[PBEsol] Ag3 Rh1 Sn4 in P2/m: Rh-site bond length averaged over the 8 nearest neighbours = 2.712 angstrom